DFT results

Compound & Space group & System & Functional & Remark & Result \\
\hline
H-covered AlN(0001) & - & reaction SiH2Cl2(g) + H* → SiH2Cl* + HCl(g) (exchange with a surface group; the molecule's Si atom gives one of its own H atoms to the leaving group, and takes the surface's) at a surface Al atom, H on three of every four top atoms, 1.00 nm² cell & HSE06-D3(BJ)//r2SCAN+rVV10 & its k-points omit Γ, so the gap may be too wide & calculated thin-slab band gap including surface states before the reaction 4.84 eV; vacuum-referenced highest occupied level of the unreacted slab -8.65 eV; vacuum-referenced LUMO level of the slab prior to the reaction -3.81 eV \\
amorphous In-Ga-Zn oxide (In:Ga:Zn = 1:4:1) & - & Ga atom (neighbours O at 1.81, 1.83 and 1.91 Å; H at 1.58 Å; nearest metal Ga at 3.02 Å; 1.58 Å from the defect) at an O vacancy holding one H (charge -1; as H on metal; the missing O was bonded to 1 In, 2 Ga and 1 Zn; nearest metals Ga at 1.7 Å, Zn at 2.1 Å, In at 2.3 Å, Ga at 2.6 Å and Ga at 3.4 Å) & r2SCAN & such values missed their lab check; a learned potential made the glass; metals trap two of the electrons, and in HSE06 such forms are almost never as stable as charge +1; includes a lasting rearrangement of the glass & ⁷¹Ga quadrupole coupling constant (C_Q) 13.7 MHz; EFG tensor asymmetry 0.76 \\
β-Ga2O3 & - & gallium-site technetium, charge +2, spin 1, on the Ga site with 6 O at a mean 2.00 Å, about C1 symmetry, nucleus: Ga with 4 O at 1.81 to 1.93 Å, 3.4 Å from the atom with the most spin & DD-PBE0 on HSE06 geometries & the isotropic part lacks core polarization & gallium-69 contact hyperfine constant 24.6 MHz; dipolar hyperfine coupling T(⁶⁹Ga) (A∥ = A_iso + 2T) 2.14 MHz \\
CF₂ adsorbed at the bare (110) facet of IrO₂ & - & intact molecule, surface coverage 0.83 nm^-2 & vdW-DF2 & the thin slab distorts; at best metastable, as a reacted form is lower in r2SCAN+rVV10 & minimum C-Ir distance between adsorbate C and surface Ir 2.17 Å \\
SiO₂(10-10) (α-quartz) hydroxylated with 7.6 vicinal silanols per nm² & - & C atom (bonded to 3 H and Al; C-Al 1.98 Å; one of 2 alike) of intact adsorbed AlMe3, surface coverage 0.76 nm⁻² & r2SCAN ΔSCF on r2SCAN+rVV10 geometries & not checked against measurements & C 1s CLS (reference: C bonded to 3 H and Al in TMAl gas) -0.70 eV; C 1s BE shift (initial-state only, vs. C bound to 3 H and Al in Me3Al gas) 0.00 eV; C 1s CLS final-state contribution (ref. C bonded to 3 H and Al, gaseous TMA) -0.70 eV \\
Ti₂CN & No. 141 & vanadium diffusion by exchange with a vacancy, ordered alloy, substitutional on the Ti site, paired with a Ti vacancy & PBEsol on r2SCAN geometries & the same calculation in r2SCAN missed its lab check & activation energy of diffusion at a fixed vacancy concentration 4.27 eV \\
hydrogenated amorphous silicon, with 10% H (modelled as H12Si108) & - & reaction Si-H + HCl → Si-Cl + H2 of one molecule with one Si-H bond, at one 1.49 Å bond picked for a low transition state, with the attacked Si bonded to H at 1.49, Si at 2.34, Si at 2.36 and Si at 2.37 Å, and the leaving H to 1 Si & r2SCAN+rVV10 & barely checked against measurements; a learned potential made the glass; other bonds change too; probably about 0.2 eV too low, to judge by coupled cluster on molecules; the highest of 3 saddles; a higher saddle may lie on the way & activation energy Ea from the lowest-energy pre-reaction state at the bond 1.23 eV \\
polar orthorhombic (Pca21) HfO2 with Be on 3.12% of the cation sites and compensating vacancies on 1.56% of the O sites & - & (001) film at +2% biaxial strain, one quasi-random Hf31BeO63 cell, uniform polarization reversal with oxygen crossing the cation planes, through Pbcm & HSE06 on r2SCAN+rVV10 geometries & not checked against measurements & ferroelectric switching barrier 211.4 meV per formula unit \\